DFT results

KSiF5 (R3m) was studied in r²SCAN, where its crystal density equals 2.09 g cm⁻³, its decomposition energy ΔEd (compound minus competing phases) equals 29 meV/atom and its cohesive energy equals 4.79 eV per atom.
Y9Hf10N20 (P-1, No. 2) was studied in r²SCAN, where its crystal density equals 9.31 g cm⁻³, its decomposition energy ΔEd (compound minus competing phases) equals 13 meV/atom, its cohesive energy equals 7.00 eV per atom and its electronic DOS g(EF) equals 0.18 per eV per atom.
KLaF4 (I41/amd, No. 141) was studied in r²SCAN, where its crystal density equals 4.13 g cm⁻³, its decomposition energy ΔEd (compound minus competing phases) equals 22 meV/atom and its cohesive energy equals 5.39 eV per atom.
Within r²SCAN, AgSn3Te4 (Pm-3m, No. 221) is found to have a crystal density of 6.72 g cm⁻³, a decomposition energy ΔEd (compound minus competing phases) of 40 meV/atom, a cohesive energy of 2.91 eV per atom and an electronic DOS g(EF) of 0.43 per eV per atom.
Within r²SCAN, Hf9Al4C6 (C2/m, No. 12) is found to have a crystal density of 10.62 g cm⁻³, a cohesive energy of 7.05 eV per atom and an electronic DOS g(EF) of 0.178 per eV per atom.
In experiments on La2O2(SO4) (C2/c), the density is 5.58 g/cm³ (X-ray density). Within r²SCAN, La2O2(SO4) (C2/c, No. 15) is found to have a crystal density of 5.44 g cm⁻³, a decomposition energy ΔEd (compound minus competing phases) of -121 meV/atom and a cohesive energy of 6.05 eV per atom.
Experimentally, BaLu2S4 (CaFe2O4 type, Pnma) has a density of 5.99 g/cm³ (X-ray density). BaLu2S4 (Cmcm) was studied in r²SCAN, where its crystal density equals 5.89 g cm⁻³, its decomposition energy ΔEd (compound minus competing phases) equals 34 meV/atom and its cohesive energy equals 5.59 eV per atom.
In the lab, NaHg2 (P6/mmm) shows a density of 9.94 g/cm³ (modified AlB2 type). Within r²SCAN, NaHg2 (P6/mmm, No. 191) is found to have a crystal density of 9.67 g cm⁻³, a decomposition energy ΔEd (compound minus competing phases) of -19 meV/atom, a cohesive energy of 0.94 eV per atom and an electronic DOS g(EF) of 0.32 per eV per atom.
Within r2SCAN+rVV10, Li3AlSb2 (Cmce, No. 64) is found to have a crystal density of 3.60 g cm⁻³, a decomposition energy ΔEd (compound minus competing phases) of -23 meV/atom and a cohesive energy of 2.95 eV per atom.
Within r²SCAN, Zr3Ag2Zn2 (I4/mmm) is found to have a crystal density of 7.92 g cm⁻³, a decomposition energy ΔEd (compound minus competing phases) of 35 meV/atom, a cohesive energy of 3.87 eV per atom and an electronic DOS g(EF) of 0.52 per eV per atom.
Within r²SCAN, HgZnSeS (R3m, No. 160) is found to have a crystal density of 6.47 g cm⁻³, a decomposition energy ΔEd (compound minus competing phases) of 106 meV/atom and a cohesive energy of 2.36 eV per atom.
Within r²SCAN, ScHfTi2N4 (R3m, No. 160) is found to have a crystal density of 7.44 g cm⁻³, a decomposition energy ΔEd (compound minus competing phases) of 38 meV/atom, a cohesive energy of 6.85 eV per atom and an electronic DOS g(EF) of 0.30 per eV per atom.